First-principles data

Compound; Space group; System; Functional; Result
Nb2Ru2Au; P4/mbm, No. 127; -; r²SCAN+rVV10; DOS within ~0.4 eV of EF 0.603 states/eV per atom
ZrMoN2(010) surface; Pnma, No. 62; t_film = 6.1 Å; r2SCAN; "mean nearest-neighbor separation 2.062 Å; height difference between the highest and lowest nuclei in the film 4.566 Å; shortest interatomic distance 2.017 Å"